First-principles data

crystal; space group; case; theory; remark; result
MoGeO2; R-3m; -; BLYP; doubtful: it includes the strain energy of another functional's geometry; ΔEf -1.22 eV/atom
pyrite-type zinc peroxide; -; -; HSE06 hybrid DFT; -; volume per atom 9.8 Å3/atom
rhombohedral MgS2; R-3m; -; PET-OMAD-S (machine-learned potential); -; volume per atom 20.2 Å3/atom
cubic MoFe4Pt; F-43m; Pb_Mo, substitution level 1/4; SevenNet-0 (machine-learned potential); -; substitutional energy 2.71 eV
Fe2CoPt3; -; (010)-oriented film, ~11 Å thick ({110} of the parent tetragonal lattice), outermost Fe replaced by Ru; r2SCAN meta-GGA; -; WF 5.00 eV
Al4Sb3P; Imma; -; HSE12s; doubtful: it includes the strain energy of another functional's geometry; energy of mixing ΔE_mix (reference states: AlP and AlSb, both in space group P42/mnm) 44.12 meV/atom
hexagonal Zr2Cr3Si; P63/mmc; Mn_Cr, substitution level 1/18; r2SCAN+rVV10; -; substitutional energy -0.39 eV
scandium aluminate perovskite; -; Mo_Al, substitution level 1/8; DFT (PBEsol); -; total magnetization of the cell 3 μB
Hf2Ta3Nb2C7; R-3m; Si substituting for C (next to 3 Nb and 3 Ta), 14.3% Si; HSE06 hybrid DFT; -; average DOS within approximately ±0.4 eV of the Fermi level 0.333 states/eV per atom
NbWMo2Se8; Imm2; neutral Mo-on-Se antisite (site 4 of 4), 24-atom cell; r2SCAN+rVV10; -; average DOS within approximately ±0.4 eV of the Fermi level 0.144 states/eV per atom
cassiterite (tin dioxide); -; Se_Sn, substitution level 1/8; SevenNet-0 (machine-learned potential); -; substitutional energy 4.44 eV
orthorhombic Cu4In4Se5S3; Imm2; -; HSE06 hybrid DFT; doubtful: it includes the strain energy of another functional's geometry; energy of mixing ΔE_mix (reference states: CuInS2 and CuInSe2, both in space group P-4m2) 6.604 meV/atom
hexagonal Ti2Ir3Rh3; P-6m2; neutral V_Rh, 24-site supercell, all Δμ = 0 relative to the elemental phases; PET-OMAD-S (machine-learned potential); -; E_f 2.33 eV
HfSb; P213; -; DFT-LDA; -; calculated energy gap 0.00 eV
rhombohedral Y4Ag2InGa; R-3m; -; DFT (PBEsol); -; "elastic constant C33 128.4 GPa; elastic constant C44 27.58 GPa; Voigt-Reuss-Hill Poisson ratio ν_VRH 0.318; polycrystalline longitudinal sound velocity 4.119 km s⁻¹; transverse sound velocity vt of the polycrystalline aggregate 2.129 km s⁻¹; Debye temperature from elastic constants 247.5 K"
tetragonal RhBi4(110) slab; P4/nbm; film thickness 6.6 Å; r2SCAN+SOC; doubtful: it includes the strain energy of another functional's geometry; specific surface energy 0.39 J/m2
cubic HfAuCuIn(110) slab; F-43m; film thickness 4.6 Å; DFT (PBEsol); -; WF 4.30 eV
monoclinic HgZn7SeTe7; Pm; neutral V_Zn (site 2 of 7), 32-site supercell, all Δμ = 0 relative to the elemental phases; DFT (PBEsol); -; E_f 2.02 eV
triclinic InGa6AlSb8; P1; neutral V_Sb (site 3 of 8), 32-site supercell, all Δμ = 0 relative to the elemental phases; DFT-LDA; doubtful: it includes the strain energy of another functional's geometry; E_f 3.04 eV
trigonal HfV3Ga2N2; P3m1; neutral vanadium antisite on the Hf site, simulation box of 32 atoms; HSE12s; -; average DOS within approximately ±0.4 eV of the Fermi level 0.488 states/eV per atom
triclinic Zr2Ni2P3; P-1; Au_Ni (site 1 of 2), substitution level 1/8; HSE06 hybrid DFT; -; average DOS within approximately ±0.4 eV of the Fermi level 0.293 states/eV per atom
rhombohedral Cd3Hg2S2Te3(11-20) slab; R3m; film thickness 8.8 Å; HISS; -; calculated smallest direct gap 2.088 eV
BeZn3Se4; R3m; -; r2SCAN+rVV10; -; ΔEf -0.83 eV/atom
rhombohedral ordered Ge0.8125Si0.1875; R3m; Al_Ge (site 9 of 13), substitution level 1/39; HSE06 hybrid DFT; -; calculated energy of the lowest unoccupied state relative to the highest occupied state 0.000 eV